Au2SnSb (space group No. 166) was studied in PET-OMAD-S (machine-learned potential), where its V/N equals 22.5 Å³/atom.
Within GGA-PBEsol, BeMg2SSe2 (space group No. 44) is found to have a bulk modulus B of 60 GPa.
Within SCAN+rVV10, CTe2 (space group Pa-3) is found to have a hole effective mass (harmonic mean over directions) of 0.636 m_0.
W5Te8 (space group No. 12) (+1.5% strain applied along the [001] axis) was studied in r2SCAN meta-GGA, where its longest W bond length in the first coordination shell equals 3.023 Å and its ⟨ε⊥⟩ equals -0.321 %.
Ca2Co3Cd (space group No. 166) was studied in r²SCAN+rVV10, where its bulk modulus B equals 72 GPa.
Within MN15-L, Sr2HfNbO6 (space group No. 123) is found to have an average DOS within approximately ±0.2 eV of the Fermi level of 0.251 states/eV per atom.
Within GGA-PBEsol, Y2NiO4 (space group No. 139) (at the lattice parameters of La2NiO4) is found to have a largest on-site spin moment of 1.192 μ_B.
Within r²SCAN+D3(BJ), HfSbTe4 (space group No. 12) (ordering with C2/m symmetry, 67% of pairs unlike) is found to have a V/N of 31.9 Å³/atom.
Ag2AuCu5 (space group Amm2) (at 5 GPa) was studied in r2SCAN meta-GGA, where its reflectance R at λ = 589 nm equals 77.25 %, its refractive index at 589 nm equals 0.881, its imaginary part of the refractive index at 589 nm equals 3.456, its refractive index at 193 nm equals 1.093 and its imaginary part of the refractive index at 193 nm equals 1.465.
Xe (space group No. 229) was studied in r²SCAN+D3(BJ), where its V/N equals 62.7 Å³/atom.
Within HSEsol, LaGe4C4 (space group No. 187) is found to have a calculated band gap of 0.00 eV.
Within mBJ, Y4SiO8 (space group No. 12) is found to have a CBM effective mass of 1.52 m_0.
FeMn2PtNi4 (space group No. 47) was studied in GGA-PBEsol (remark: not the ground state; doubtful: it relaxed to a cell whose proportions differ from the given one's by over 8%), where its lowest zone-center optical phonon frequency (negative if imaginary) equals 125.0 cm⁻¹.
Within SevenNet-0 (machine-learned potential), Sn2GePb (space group No. 122) (+1.5% axial strain along [001] at fixed cross-section) is found to have a strain energy Es of 0.959 meV atom⁻¹ and a uniaxial stress (tension positive) of 0.569 GPa.
Within HSE06 hybrid DFT, AgReO4 (space group No. 110) (remark: doubtful: it relaxed to a cell whose proportions differ from the given one's by over 8%) is found to have a calculated band gap of 4.35 eV.
Within HSE06+D3, AsS3F (space group Pc) (on the lattice of PS3F) is found to have an average nearest-neighbour interatomic distance of 1.905 Å and an average As-site bond length (first coordination sphere) of 1.742 Å.
CuNiO2 (space group C2/m) (spins up-up-down) was studied in HSE06 hybrid DFT, where its net magnetization equals 0.08 Bohr magnetons per atom.
Y8Fe2InGa5 (space group I4/mmm) was studied in PET-OMat-S (machine-learned potential) (remark: without LO-TO splitting), where its ω_max(Γ) equals 201 cm⁻¹.
Within optB88-vdW, paramontroseite VO2 ((010)-plane biaxial strain: -2.4%) is found to have an average DOS within approximately ±0.4 eV of the Fermi level of 0.527 states/eV per atom, a spin polarization near the Fermi level of 85.27 % and a largest on-site spin moment of 1.018 μ_B.
NbSn3S2Se6 (space group No. 156) was studied in N12 (remark: doubtful: it includes the strain energy of another functional's geometry), where its E_form equals -0.41 eV/atom.
Within WC, HfTi3O8 (space group P422) (on the lattice of HfZr3O8) is found to have a calculated band gap of 1.77 eV.
Within rVV10, C8H16N2O8S2 (space group No. 2) (pressure: 4 GPa) is found to have a lowest zone-center optical phonon frequency (negative if imaginary) of 48.06 cm⁻¹.
Co (space group P4132) (-3.6% biaxial strain in the (001) plane) was studied in r2SCAN meta-GGA, where its average DOS within approximately ±0.4 eV of the Fermi level equals 0.852 states/eV per atom, its spin polarization near the Fermi level equals -71.89 % and its largest on-site spin moment equals 1.841 μ_B. Experimentally, unstrained Co (phase not stated) has an ordered moment of 1.71 μB (for Co, spin moment, 3d plus 4s, neutron diffraction).
Ir2InB (space group Cmcm) (+1% uniaxial strain along [010]) was studied in GGA-PBEsol, where its V/N equals 13.7 Å³/atom.